At the DFT (PBE) level, Hf$_2$LaNaO$_6$ (P4/mmm, No. 123) (at 6 GPa) shows a change in volume of -3.275 %.
According to DFT (PBE), Al$_2$C$_3$Ta$_5$ (R$\bar{3}$m, No. 166) (at 8 GPa) has a change in volume of -3.427 %.
At the PBE+D3(BJ) level, 2H-Se$_2$W (at 1.5 GPa) shows a change in volume of -2.600 %.
At the DFT (PBEsol) level, O$_4$TiZr (R$\bar{3}$m, No. 166) (at 6 GPa) shows a change in volume of -2.174 %.
According to DFT (PBEsol), GaAs (P63/mmc) (at 8 GPa) has a change in volume of -8.064 %.
At the r2SCAN meta-GGA level, GeSb$_2$Se$_2$Te$_2$ (I$\bar{4}$m2, No. 119) (at 2 GPa) shows a change in volume of -3.638 %.
At the DFT (PBEsol) level, N$_6$Nb$_5$Zr (R32, No. 155) (at 6 GPa) shows a change in volume of -1.755 %.
According to DFT (PBE), N$_7$Nb$_2$Ta$_2$Ti$_3$ (R3m, No. 160) (at 6 GPa) has a change in volume of -1.921 %.
According to r2SCAN+D3(BJ), GaIn$_2$S$_2$Se$_2$ (P3m1, No. 156) (at 8 GPa) has a change in volume of -13.16 %.
At the DFT (PBE) level, tetragonal InTe (I4/mcm) (at 6 GPa) shows a change in volume of -17.21 %.
At the r2SCAN+D3(BJ) level, Mo$_2$NbS$_8$Ta (P$\bar{6}$m2, No. 187) (at 2 GPa) shows a change in volume of -3.602 %.
At the DFT (PBEsol) level, Hf$_3$Pt (P6$_3$/mmc, No. 194) (at 10 GPa) shows a change in volume of -5.736 %.
At the DFT (PBEsol) level, AlGaLa$_2$O$_6$ (P4/mmm, No. 123) (at 2.5 GPa) shows a change in volume of -1.200 %.
According to DFT (PBEsol), Ga2Se3 (R-3c) (at 1 GPa) has a change in volume of -1.292 %.
According to DFT (PBEsol), Cu2InAlO4 (P-6m2) (at 4 GPa) has a change in volume of -2.668 %.
At the DFT (PBEsol) level, KNaS$_6$Ta$_2$ (P4/mmm, No. 123) (at 2 GPa) shows a change in volume of -2.105 %.
According to DFT (PBEsol), Al$_8$As$_4$NSb$_3$ (P3m1, No. 156) (at 1 GPa) has a change in volume of -1.456 %.
At the DFT (PBEsol) level, AgLaOSe (I4$_1$md, No. 109) (at 4 GPa) shows a change in volume of -4.646 %.
At the DFT (PBE) level, NaLiNb2Se6 (R32) (at 6 GPa) shows a change in volume of -8.403 %.
According to PBE+D3(BJ), Ti2CS2 (I4/mmm) (at 4 GPa) has a change in volume of -7.673 %.
According to DFT (PBEsol), GeSn (P6$_3$mc, No. 186) (at 1 GPa) has a change in volume of -1.794 %.
At the DFT (PBE) level, La2FeTiO6 (P4/mmm) (at 3 GPa) shows a change in volume of -1.779 %.
According to PBE+D3(BJ), SbNbP2Cl2 (P-6m2) (at 0.5 GPa) has a change in volume of -1.606 %.
According to DFT (PBEsol), HfN (P6$_3$/mmc, No. 194) (at 10 GPa) has a change in volume of -3.210 %.
According to DFT (PBEsol), β-N$_4$Si$_3$ (at 9 GPa) has a change in volume of -3.418 %.
According to DFT (PBEsol), nordenskiöldine (B$_2$CaO$_6$Sn) (at 12 GPa) has a change in volume of -8.049 %.
At the DFT (PBE) level, N$_5$Nb$_2$TaV$_2$ (R3m, No. 160) (at 8 GPa) shows a change in volume of -2.455 %.
At the DFT (PBEsol) level, LaNbSe$_4$ (P$\bar{4}$m2, No. 115) (at 1.5 GPa) shows a change in volume of -1.947 %.
According to r2SCAN meta-GGA, WMoO6 (P4/mmm) (at 5 GPa) has a change in volume of -1.956 %.
According to DFT (PBE), AsF$_6$Rb (R$\bar{3}$, No. 148) (at 12 GPa) has a change in volume of -29.94 %.
According to DFT (PBEsol), O$_4$TiV (I$\bar{4}$m2, No. 119) (at 12 GPa) has a change in volume of -7.222 %.
According to r2SCAN meta-GGA, CN$_2$Nb$_3$Ru (I4mm, No. 107) (at 2 GPa) has a change in volume of -0.670 %.